Computed values

orthorhombic PtSi [Pnma] / revTPSS / density of states within about 0.4 eV of the Fermi level: 0.235 states/eV per atom
C15 Ni2Sc, substitutional titanium impurity at the scandium site, substituted fraction x = 1/8 / DFT-LDA / density of states within about 0.4 eV of the Fermi level: 0.913 states/eV per atom